With r²SCAN, we obtain for BaCu$_{2}$Te$_{2}$ in #139 a crystallographic density D$_{x}$ of 6.67 g/cm3, a decomposition energy (negative if stable) of 69 meV per atom and an E$_{coh}$ of 3.69 eV atom⁻¹.
With r2SCAN+U, we obtain for CuVF8 in C2/m a crystallographic density D$_{x}$ of 3.13 g/cm3 and a decomposition energy (negative if stable) of 15 meV per atom.